{"formula": "gaseous WF2Cl3⁻", "case": "triplet, anion of: trichlorodifluorotungsten", "xc": "ωB97X-D3(BJ)", "largest Cl–W–F bond angle [deg]": 120, "bond angle ∠(F–W–F) [deg]": 121}